First-principles data

Co-doped Σ5 (310)[001] symmetric tilt grain boundary in fcc Ir, substitutional at Ir site, 4.28 solute atoms/nm² by DFT-r2SCAN (remark: the solute's site lies off the boundary plane) → d_min(Co-Ir) 2.39 angstrom, net Bader charge of the Co solute atom 0.56 e, segregation-induced normal expansion of the grain boundary, relative to the undecorated boundary -0.17 angstrom, magnetic moment at the Co solute site 1.96 μB